| Compound | System | Theory | Remark | a_iso(¹¹⁵In) [MHz] | ¹¹⁵In A-tensor principal value (smallest by absolute value) [MHz] | Intermediate-magnitude principal value of the ¹¹⁵In hyperfine tensor [MHz] | Principal hyperfine parameter A_ii of ¹¹⁵In (largest in magnitude) [MHz] |
|---|---|---|---|---|---|---|---|
| amorphous oxide with a metal composition of In:Ga:Zn = 2:1:1 | In atom (neighbours O at 2.12, 2.16, 2.20, 2.22, 2.23 and 2.30 Å; nearest metal Zn at 2.89 Å; 4.72 Å from the defect) at an O vacancy (charge +1; the missing O was bonded to 1 In, 2 Ga and 1 Zn; nearest metals Ga at 1.8 Å, Ga at 1.9 Å, In at 2.2 Å, Zn at 2.2 Å and In at 3.7 Å) | HSE06 on r²SCAN geometries | not checked against measurements; a learned potential made the glass; this method's Ga and In couplings were 30 to 70% too small in two measured radicals; the isotropic part lacks core polarization; this form is never the stable one in HSE06 | 80.0 | 77.7 | 77.9 | 84.4 |
| amorphous InGaZnO4 with a low mass density of 4.75 g cm⁻³ | In atom (neighbours O at 2.07, 2.08, 2.10, 2.17 and 2.24 Å; nearest metal Ga at 2.92 Å; 2.35 Å from the defect) at an O vacancy (charge +1; the missing O was bonded to 3 In; nearest metals In at 2.0 Å, In at 2.2 Å, In at 2.3 Å, Ga at 3.3 Å and Ga at 3.7 Å) | DFT-r2SCAN | not checked against measurements; a learned potential made the glass; this method's Ga and In couplings were 30 to 70% too small in two measured radicals; the isotropic part lacks core polarization; this form is never the stable one in HSE06 | 287 | 278 | 280 | 303 |
| amorphous In-Ga-O with In:Ga = 1:1 | In atom (neighbours O at 2.01, 2.11, 2.12, 2.20 and 2.57 Å; H at 2.21 Å; nearest metal In at 3.36 Å; 2.21 Å from the defect) at an O vacancy holding two H (charge +1; as H2; the missing O was bonded to 3 Ga; nearest metals Ga at 1.8 Å, Ga at 2.2 Å, Ga at 2.3 Å, Ga at 3.3 Å and In at 3.4 Å) | HSE06 on r²SCAN geometries | not checked against measurements; a learned potential made the glass; it may ionize in a larger cell; this method's Ga and In couplings were 30 to 70% too small in two measured radicals; the isotropic part lacks core polarization; this form is never the stable one in HSE06 | 1318 | 1278 | 1281 | 1394 |
| amorphous oxide with a metal composition of In:Ga:Zn = 4:2:3 | In atom (neighbours O at 2.10, 2.11, 2.16, 2.16 and 2.20 Å; nearest metal In at 3.02 Å; 2.45 Å from the defect) at an O vacancy (charge +1; the missing O was bonded to 3 In and 1 Zn; nearest metals Zn at 2.0 Å, In at 2.1 Å, In at 2.5 Å, In at 3.0 Å and Zn at 3.6 Å) | LAK on r²SCAN geometries | not checked against measurements; a learned potential made the glass; it may ionize in a larger cell; the isotropic part lacks core polarization; this form is never the stable one in HSE06 | 155 | 147 | 147 | 172 |
| amorphous oxide with a metal composition of In:Ga:Zn = 1:1:2 | In atom (neighbours O at 2.07, 2.11 and 2.17 Å; nearest metal Zn at 2.95 Å; 1.64 Å from the defect) with the most spin in its sphere at an O vacancy (charge +1; the missing O was bonded to 1 In, 1 Ga and 2 Zn; nearest metals In at 1.6 Å, Zn at 2.3 Å, Zn at 2.5 Å, Ga at 2.7 Å and Zn at 3.5 Å) | HSE06 on r²SCAN geometries | not checked against measurements; a learned potential made the glass; this method's Ga and In couplings were 30 to 70% too small in two measured radicals; the isotropic part lacks core polarization; this form is never the stable one in HSE06 | 5428 | 5307 | 5312 | 5665 |
| amorphous oxide with a metal composition of In:Ga:Zn = 1:3:6 | In atom (neighbours O at 2.03, 2.06, 2.09 and 2.14 Å; nearest metal Zn at 3.19 Å; 5.13 Å from the defect) at an O vacancy (charge +1; the missing O was bonded to 4 Zn; nearest metals Zn at 1.9 Å, Zn at 2.0 Å, Zn at 2.3 Å, Zn at 2.5 Å and Zn at 2.6 Å) | LAK on r²SCAN geometries | not checked against measurements; a learned potential made the glass; it may ionize in a larger cell; the isotropic part lacks core polarization; this form is never the stable one in HSE06 | 147 | 146 | 147 | 149 |
| amorphous In-Ga-O with In:Ga = 1:2 | In atom (neighbours O at 2.08, 2.09, 2.13, 2.20, 2.25 and 2.55 Å; nearest metal Ga at 2.98 Å; 4.0 Å from the defect) at an O vacancy (charge +1; the missing O was bonded to 1 In and 3 Ga; nearest metals Ga at 2.1 Å, In at 2.1 Å, Ga at 2.2 Å, Ga at 2.4 Å and Ga at 3.2 Å) | DFT-r2SCAN | not checked against measurements; a learned potential made the glass; it may ionize in a larger cell; this method's Ga and In couplings were 30 to 70% too small in two measured radicals; the isotropic part lacks core polarization; this form is never the stable one in HSE06 | 89.3 | 88.7 | 88.8 | 90.5 |
| amorphous In-Zn-O with In:Zn = 1:2 | In atom (neighbours O at 2.08, 2.10, 2.14, 2.20 and 2.25 Å; nearest metal Zn at 3.11 Å; 5.16 Å from the defect) at an O vacancy (charge +1; the missing O was bonded to 2 In and 2 Zn; nearest metals In at 1.7 Å, Zn at 2.2 Å, Zn at 2.5 Å, In at 2.6 Å and Zn at 2.9 Å) | LAK on r²SCAN geometries | not checked against measurements; a learned potential made the glass; it may ionize in a larger cell; the isotropic part lacks core polarization; this form is never the stable one in HSE06 | 21.5 | 21.0 | 21.2 | 22.3 |